Calculated properties

Task: estimate the r2SCAN result for Ca2RbBO3Br2 (R32).
Answer: lowest zone-centre optic mode frequency (negative when imaginary) 12.88 cm^-1, ⟨ε∞⟩ 2.246, directionally averaged long-wavelength refractive index 1.499 and refractive index difference ne − no -0.009

Q: What does LDA give for NbIrAl2 (P4/mmm)?
A: The lowest zone-centre optic mode frequency (negative when imaginary) is 130.5 cm^-1.

Task: estimate the r2SCAN result for Cu2HgBrCl2I (P1).
Answer: lowest zone-centre optic mode frequency (negative when imaginary) 27.31 cm^-1

Task: estimate the rVV10 result for the tin bismuth sulfide SnBi4S7 (P-3m1) (ε_[11-20] = -2.4%, uniaxial).
Answer: lowest zone-centre optic mode frequency (negative when imaginary) 17.69 cm^-1

Task: estimate the r2SCAN result for the cesium actinium fluoride CsAcF4 (P4/mmm) (ε_[001] = +1%, uniaxial).
Answer: lowest zone-centre optic mode frequency (negative when imaginary) 61.43 cm^-1, ⟨ε∞⟩ 2.261, directionally averaged long-wavelength refractive index 1.504 and refractive index difference ne − no -0.010

Task: estimate the rVV10 result for Ni5SbTe2 (I4/mmm) (P = 8 GPa).
Answer: lowest zone-centre optic mode frequency (negative when imaginary) 77.86 cm^-1

Q: What does PBEsol give for the Nb-Pt compound NbPt2 (Immm)?
A: The lowest zone-centre optic mode frequency (negative when imaginary) is 107.6 cm^-1.

Task: estimate the HSE06 result for the Ca-Rh-Cu-Ga compound Ca2RhCuGa (Imm2) (P = 1.5 GPa).
Answer: lowest zone-centre optic mode frequency (negative when imaginary) 105.5 cm^-1

Q: What does MACE-MPA-0 (machine-learned potential) give for MgCd3S2Se2 (R-3m)?
A: The lowest zone-centre optic mode frequency (negative when imaginary) is 40.63 cm^-1.

Task: estimate the PBEsol result for zinc-blende MgSe (F-43m) (+2.25% biaxial strain in the (111) plane).
Answer: lowest zone-centre optic mode frequency (negative when imaginary) 258.8 cm^-1, directionally averaged lattice thermal conductivity κL at 300 K 19.81 W m-1 K-1, κL (⊥ c, 300 K) 20.35 W m-1 K-1, c-axis κ_lat at 300 K 18.73 W m-1 K-1 and direction-averaged lattice contribution to the thermal conductivity at 300 K with every element isotopically pure 21.34 W m-1 K-1

Task: estimate the rVV10 result for ZrTi2S4Se2 (P3m1) (+1% (0001) biaxial strain).
Answer: lowest zone-centre optic mode frequency (negative when imaginary) 22.93 cm^-1

Q: What does MACE-MPA-0 (machine-learned potential) give for Zn3Mg3S2Se4 (Cm) (+2% [010] uniaxial strain, lateral dimensions fixed)?
A: The lowest zone-centre optic mode frequency (negative when imaginary) is 51.87 cm^-1.

Q: What does HSE06 give for the lanthanum cadmium silicide LaCdSi2 (P-3m1)?
A: The lowest zone-centre optic mode frequency (negative when imaginary) is 49.34 cm^-1.

Task: estimate the r2SCAN result for ferroelectric orthorhombic HfO2 (-2% (001) biaxial strain).
Answer: lowest zone-centre optic mode frequency (negative when imaginary) 128.7 cm^-1, directionally averaged lattice thermal conductivity κL at 300 K 14.69 W m-1 K-1 and direction-averaged lattice contribution to the thermal conductivity at 300 K with every element isotopically pure 14.75 W m-1 K-1
When unstrained HfO2 (phase not stated) is measured, the thermal conductivity is 1.1 W/(m K) (298 K).

Task: estimate the r2SCAN result for the calcium hafnium oxide CaHfO3 (Cmcm).
Answer: lowest zone-centre optic mode frequency (negative when imaginary) 59.86 cm^-1

Task: estimate the r²SCAN+D3(BJ)-ATM result for the potassium lithium titanium selenide K2Li2TiSe4 (C222) ([100]–[001] shear strain: +2.25%).
Answer: lowest zone-centre optic mode frequency (negative when imaginary) 36.66 cm^-1, ⟨ε∞⟩ 4.119 and directionally averaged long-wavelength refractive index 2.030